DFT results

Formula; Space group; Case; Method; Mean outward shift of the defect site's first shell of neighbours [Å]; Largest shift of a host atom [Å]
La2Ni2Sn; P4/mbm; neutral Ni vacancy, 30 atoms/cell; r²SCAN; 0.055; 0.211
BiF3; Pnma; neutral F vacancy (3-fold site), 32-atom cell; HSE06; -0.006; 0.365
SnGe2SiSe8; P-4; neutral Si vacancy, 48-atom cell; HSE06; -0.473; 1.601
LaLuCu2O2Se2; P4mm; neutral O vacancy, 32 atoms/cell; r²SCAN; 0.041; 0.064
YTiPt6; P4/mmm; neutral Pt vacancy (next to 8 Pt, 2 Ti and 2 Y), 32 atoms/cell; r²SCAN; -0.042; 0.117
CeNi4B; P6/mmm; neutral Ni vacancy (6-fold site), 36 atoms/cell; r²SCAN; 0.004; 0.145
ordered PbS0.25Se0.5Te0.25; P2/m; neutral Se-on-S antisite defect, 32 atoms/cell; r²SCAN; 0.058; 0.077
Sn3Ge5; P-4m2; neutral Ge vacancy (next to 4 Ge), 32-atom cell; r²SCAN; -0.295; 0.336
Zr2S3; C2/m; neutral Zr vacancy (site 3 of 3), 30-atom cell; r²SCAN; 0.015; 0.166
Mg6ZnGa; C2/m; neutral Mg vacancy (next to 1 Ga, 10 Mg and 1 Zn), 32 atoms/cell; r²SCAN; -0.085; 0.254
Zr2Nb5C3; R-3m; neutral Zr vacancy, 40 atoms/cell; r²SCAN; -0.020; 0.083
ordered Hf0.25Zr0.5Ti0.25O2; C2/m; neutral Hf-on-Zr antisite defect, 36 atoms/cell; HSE06; -0.007; 0.011